Calculated properties

[PBEsol] Ca-Mn-Bi compound CaMn2Bi2 (space group P-3m1, no. 164) (remark: not the ground state; doubtful): volume = 26.5 Å³/atom